First-principles data

Ta2MoTiSi4 (tantalum molybdenum titanium silicide) (Pmm2, orthorhombic) was studied in LAK (remark: doubtful: it includes the strain energy of another functional's geometry), where its ΔH_f equals -0.2 eV/atom.
HgCu4S3Se2 (Cm) was studied in GGA-PBEsol, where its ΔH_f equals -0.1 eV/atom.
Within PBE+U, MnBiVO5 (manganese bismuth vanadium oxide) (P-1, triclinic) is found to have a ΔH_f of -2.1 eV/atom.
Within PBE+U, Rb2Fe6O7 (rubidium iron oxide) (Pnnm, orthorhombic) is found to have a ΔH_f of -1.5 eV/atom.
Within MACE-MPA-0 (machine-learned potential), MoC2 (molybdenum carbide) (P6222, hexagonal) is found to have a ΔH_f of 1.2 eV/atom.
Within revPBE, SiSn (P-3m1) (remark: doubtful: it includes the strain energy of another functional's geometry) is found to have a ΔH_f of 0.3 eV/atom.
Ca2NiAlO5 (Ima2) was studied in PBE+U, where its ΔH_f equals -2.7 eV/atom.
YCr4As2 (Pnnm) was studied in GGA-PBE, where its ΔH_f equals -0.3 eV/atom.